Crystal & System & Method & Remark & Result \\
\hline
tetragonal (P42/nmc) ZrO₂ co-doped with 6.25 at.% Al and 6.25 at.% Ta (cation basis) & ε_xx = ε_yy = -2% referred to the polar phase's (001) plane, this phase's own lowest-energy orientation, one SQS realization, Zr₂₈Al₂Ta₂O₆₄ & r²SCAN+rVV10 & not checked against measurements; the tetragonal cell is distorted, and is tetragonal only on average & pseudocubic short-axis length 4.919 Å; intermediate pseudocubic lattice parameter 5.117 Å; longest pseudocubic axis 5.167 Å \\
SiH₄ on GaAs(100)(2×2) terminated by As dimers carrying one H per dimer & intact molecule, surface coverage 0.78 nm^-2 & rev-vdW-DF2//r²SCAN+rVV10 & not checked against measurements & binding energy to the surface (negative if bound) -0.23 eV \\
a-In-Ga-O (cation ratio In:Ga = 3:1) & O atom (bonded to 2 In and 1 Ga; 3.82 Å from the defect) at an O vacancy holding one H (charge +1; as H on metal; the missing O was bonded to 1 In and 2 Ga; nearest metals Ga at 2.1 Å, In at 2.3 Å, Ga at 2.7 Å, Ga at 3.3 Å and In at 3.5 Å) & HSE06 on r²SCAN geometries & such values missed their lab check; a learned potential made the glass & oxygen-17 quadrupolar coupling C_Q 6.01 MHz \\
bilayer of α-In2Se3 (fourfold side down) in AbBcA BcCaB stacking & atomic planes listed from the bottom, A/B/C for anions and a/b/c for cations & HSE06 on r²SCAN+rVV10 geometries & not checked against measurements; a layer's own planes slip at some shifts, so it may keep its form only by symmetry & calculated energy band gap 0.21 eV \\
P2 adsorbed on the Al-terminated Al₃Ta(110) surface & - & r²SCAN+rVV10//rev-vdW-DF2 & the same calculation in rev-vdW-DF2 missed its lab check & energy of formation from PH₃(g) and H₂(g) -2.09 eV \\
H impurity at the hcp Ru (11-22)[1-100] symmetric tilt GB & with 1.06 solute atoms per square nanometre & r2SCAN & this method missed its lab check & energy change on moving the solute from its most stable bulk Ru site to the most stable segregation site (negative if bound) -0.10 eV \\
magnesium-doped wurtzite BeO (41.7% of cation sites) & relaxed lattice parameters and positions (zero stress), one Be₂₈Mg₂₀O₄₈ SQS, no configurational averaging & r2SCAN & not checked against measurements & square of the thickness-mode electromechanical coupling factor k_t 18.0 % \\
diamond cubic silicon & defect pair of a substitutional In impurity and a Si self-interstitial (In_Si–Siᵢ), charge 0, spin 1/2, about Cs symmetry, nucleus: Si with 4 Si at 2.36 to 2.37 Å, 4.72 Å from the atom with the most spin & HSE06 & probably depends on the cell's size; the isotropic part lacks core polarization & weakest principal silicon-29 hyperfine coupling -81.2 MHz; intermediate-magnitude principal value of the ²⁹Si hyperfine tensor -81.5 MHz; ²⁹Si principal hyperfine coupling constant of largest magnitude -87.2 MHz \\